AuGaLiY in F-43m / WC / lowest zone-center optical phonon frequency (negative if imaginary) 91.62 cm⁻¹
NRuW2 in P-6m2 / PBEsol / lowest zone-center optical phonon frequency (negative if imaginary) 113.4 cm⁻¹ / phonon contribution to the basal-plane electrical resistivity at room temperature 25.77 μΩ cm / phonon-limited resistivity along the c axis at room temperature 30.84 μΩ cm / electron-phonon coupling strength λ 0.605 / electron mean free path at room temperature 4.286 nm